First-principles data

TASK gives a Si dangling bond (backed by two Ge and one Si) with Al in place of the Si near the interface of HfO2/SiO2 on Si0.75Ge0.25(001) strained to Si (depth 0.6 Å in Si<sub>0.75</sub>Ge<sub>0.25</sub>, interface 4 = lower (001) Si<sub>0.75</sub>Ge<sub>0.25</sub> face meeting SiO<sub>2</sub>) (remark: one site in one model; shallow levels aren't counted; the defect moves or rebonds away from this site) a stable charge with the Fermi level at the VBM of Si0.75Ge0.25 of 0.00 e and a stable charge with the Fermi level at the CBM of Si0.75Ge0.25 of -2 e.